* gas-phase electron-impact dissociative ionization e + RuHF2 → RuF2⁺ + H + 2e: ωB97M-V//ωB97X-D3(BJ) (remark: not checked against measurements) thermochemical threshold energy at 0 K 12.60 eV
* ion-pair production in the gas phase (e + MoOCl(NH2) → MoO(NH2)⁺ + Cl⁻ + e): CCSD(T)//ωB97X-D3(BJ) (remark: not checked against measurements; some of this molecule's thresholds have a large triples correction; a ground state's spin is unsure) thermochemical threshold energy at 0 K 8.52 eV
* gas-phase dissociative ionization e⁻ + SiEt(OMe) → SiEt⁺ + OCH3 + 2 e⁻: ωB97M-V//ωB97X-D3(BJ) (remark: not checked against measurements) thermochemical threshold energy at 0 K 11.29 eV
* gas-phase dissociative electron attachment e⁻ + NsBu2 → CH3CH2CHNCH(CH3)CH2CH3 + CH3⁻, parent molecule: di-sec-butylaminyl radical: ωB97M-V//ωB97X-D3(BJ) (remark: not checked against measurements) thermochemical threshold energy at 0 K 0.77 eV
* Co(CO)3⁺ + NO + 2e⁻ channel in electron ionization of gas-phase Co(CO)3(NO): ωB97M-V//ωB97X-D3(BJ) (remark: not checked against measurements; far from the other functionals; spin-contaminated) thermochemical threshold energy at 0 K 8.43 eV
* the gas-phase dissociative ionization e⁻ + GeBrI2 → GeBrI + I⁺ + 2 e⁻: B2GP-PLYP-D3(BJ)//ωB97X-D3(BJ) (remark: not checked against measurements) thermochemical threshold energy at 0 K 11.30 eV
* gas-phase dissociative ionization e⁻ + MoCp(CO) → MoCp + CO⁺ + 2 e⁻: r2SCAN-D4//ωB97X-D3(BJ) (remark: not checked against measurements; a ground state's spin is unsure) thermochemical threshold energy at 0 K 16.22 eV
* gas-phase negative ion formation via e⁻ + CHFBr2 → CFBr2 + H⁻: ωB97M-V//ωB97X-D3(BJ) (remark: not checked against measurements) thermochemical threshold energy at 0 K 3.35 eV
* gas-phase dissociative electron attachment e⁻ + i-C3F7I → CF3CFI⁻ + CF3, parent molecule: heptafluoro-2-iodopropane: ωB97M-V//ωB97X-D3(BJ) (remark: not checked against measurements) thermochemical threshold energy at 0 K 1.54 eV
* CuF⁺ + OH + 2e⁻ channel in electron ionization of gas-phase CuF(OH): CCSD(T)//ωB97X-D3(BJ) (remark: not checked against measurements) thermochemical threshold energy at 0 K 13.34 eV
* gas-phase dissociative ionization e⁻ + MgMe(OH) → MgMe + OH⁺ + 2 e⁻: ωB97M-V//ωB97X-D3(BJ) (remark: not checked against measurements) thermochemical threshold energy at 0 K 17.75 eV
* dissociative ionization of gaseous SiClBr3 into SiClBr2 + Br⁺ + 2 e⁻ by electron impact: r2SCAN-D4//ωB97X-D3(BJ) (remark: not checked against measurements) thermochemical threshold energy at 0 K 15.52 eV